DFT results

| formula | system | functional | remark | length of the new tin–oxygen bond in the reaction product [angstrom] |
|---|---|---|---|---|
| α-cristobalite SiO2(101) surface with 4.9 single silanol groups/nm² | reaction Ga-O-H* + Sn(NMe2)4 → Ga-O-Sn(NMe2)3* + HNMe2 (next cycle's ligand exchange; following O-H* + GaMe3 → O-GaMe2* + CH4 and then O-GaMe2* + H2O → O-GaMe(OH)* + CH4 and then O-GaMe(OH)* + H2O → O-Ga(OH)2* + CH4; the grafted Ga is bonded to one O and one OH of the surface), periodic cell with a 1.63 nm² cross section | r2SCAN+rVV10 | the starting surface has a lower form | 1.96 |